DFT results

Compound & Space group & Case & Functional & Remark & Highest-frequency Γ mode without LO–TO splitting [cm^-1] \\
\hline
Mg3BeN2O & P4/mmm & - & SevenNet-0 (machine-learned potential) & without LO-TO splitting & 1305 \\
ordered LaP0.5Sb0.5 & P4/mmm, No. 123 & - & GGA-PBEsol & without LO-TO splitting & 168 \\
ordered Cd0.25Hg0.75O & Pm, No. 6 & biaxially strained by +1% in the (010) plane & PET-MAD-S 1.6+D3(BJ) (machine-learned potential) & without LO-TO splitting & 578 \\
La3AlS & Pm-3m, No. 221 & - & MACE-MPA-0 (machine-learned potential) & without LO-TO splitting & 315 \\
KRhO2 & P-3m1, No. 164 & - & r²SCAN & without LO-TO splitting & 508 \\
SrTiPt2Ga & I-4m2 & -1% biaxial strain in the (001) plane & PET-OMAD-S (machine-learned potential) & without LO-TO splitting & 248 \\
Sr3GeO4 & Amm2, No. 38 & - & r²SCAN & without LO-TO splitting & 566 \\
In2GaAlSb4 & R3m & - & GGA-PBEsol & without LO-TO splitting & 309 \\
Ti2PdSb3 & P-4m2 & - & r²SCAN & without LO-TO splitting & 222 \\
Cs2KIrH6 & Fm-3m & - & MACE-MPA-0 (machine-learned potential) & without LO-TO splitting & 1907 \\
TaW4Ru & P-3m1, No. 164 & - & HSE06 & without LO-TO splitting & 211 \\
BeCd2S3 & P3m1, No. 156 & - & r²SCAN & without LO-TO splitting & 638 \\